Computed values

Compound, Space group, Theory, CIE 1976 lightness, "CIELAB a* (+ red, − green)", CIELAB b*, Chroma C*
Hf4InPd15, "P4/mmm, No. 123", r²SCAN, 82, -2, -3, 3
Nb2PdV, "P4/mmm, No. 123", r²SCAN, 85, -3, 7, 8
AgAu3In, "P21/m, No. 11", r²SCAN, 90, 1, 10, 10
MgRh2Ge, Fm-3m, r²SCAN, 74, -4, 0.00, 4
NpTe, Fm-3m, r2SCAN+rVV10, 65, 0.00, 13, 13
S2SeTe3Y6, "C2/m, No. 12", r2SCAN+rVV10, 71, 0.00, 21, 21
NiPt3, "R-3m, No. 166", r²SCAN, 87, 1, 2, 3
Sc2SnTe, I41/amd, r2SCAN+rVV10, 72, 0.00, 0.00, 0.00
AuNdSb, "P63/mmc, No. 194", r²SCAN, 78, -5, 7, 8
CuMgPd2, "Fm-3m, No. 225", r²SCAN, 82, 2, 6, 6
ordered LaIn0.5Al1.5, "Fmmm, No. 69", r²SCAN, 74, 1, -2, 2
CHf4NZn2, "P-3m1, No. 164", r²SCAN, 74, 5, 4, 6